We ran DFT (PBEsol) on the band of the bend of OH bonded to Si (mixed with the motion of the slab's own bonds; Si-O stretch of OH bonded to Si; the 2nd highest in wavenumber of 3 such; one mode per cell) at the reacting site before the step O-H* + Si(nPr)(OMe)3 → O-Si(OMe)3* + C3H8 on amorphous SiO2 surface with 4.1 OH groups per nm² (cell area 1.5 nm²) (remark: such values missed their lab check in r2SCAN+rVV10; one small patch, and a learned potential made the glass; less sure, as it couples to atoms that were held) and found that its harmonic wavenumber is 853 cm⁻¹.